First-principles data

Sc3Ti5C8 [No. 166] by GGA-PBEsol => formation energy from the elements -0.65 eV atom⁻¹
Tl2AgRhCl6 [No. 225] by SCAN (remark: doubtful: it includes the strain energy of another functional's geometry) => formation energy from the elements -0.94 eV atom⁻¹
CsLaTi2O6 [P4/mmm] by GGA-PBEsol => formation energy from the elements -3.06 eV atom⁻¹
BaIn2 [P6/mmm] by GGA-PBEsol => formation energy from the elements -0.45 eV atom⁻¹
PbSb2S4 [No. 166] by GAM (remark: doubtful: it includes the strain energy of another functional's geometry) => formation energy from the elements -0.14 eV atom⁻¹
Co2ZnGa [No. 139] by PET-OMat-S (machine-learned potential) => formation energy from the elements -0.07 eV atom⁻¹
TiRuAl3 [No. 156] by HSE (remark: doubtful: it includes the strain energy of another functional's geometry) => formation energy from the elements -0.50 eV atom⁻¹
Pb5Si10C [No. 156] by vdW-DF2 (remark: doubtful: it includes the strain energy of another functional's geometry) => formation energy from the elements 0.46 eV atom⁻¹
BaAl2Si2O8 [P-3] by SCAN (remark: doubtful: it includes the strain energy of another functional's geometry) => formation energy from the elements -3.36 eV atom⁻¹; vs expt.: BaAl2Si2O8 (phase not stated): formation enthalpy -4222.1 kJ/mol (298 K)
AgCu7 [No. 225] by N12 => formation energy from the elements 0.05 eV atom⁻¹
Ti2CoAg [No. 139] by PET-OMat-S (machine-learned potential) => formation energy from the elements 0.01 eV atom⁻¹
Zr2ZnAl [No. 123] by SevenNet-l3i5 (machine-learned potential) (remark: doubtful: it relaxed to a cell whose proportions differ from the given one's by over 8%) => formation energy from the elements -0.40 eV atom⁻¹